Calculated properties

PBE gives a neutral In vacancy (site 2 of 3) in In₃GaAlN₅ (R3m) (30-atom cell) a net spin moment of the cell of 2.924 μB and a largest spin moment on one atom of 0.471 μB.

PBE+D3(BJ) gives a Ga substitutional on Mg in MgAl₂SiO₆ (P3̄m1) (1 in 4) a substitution energy of 3.19 eV.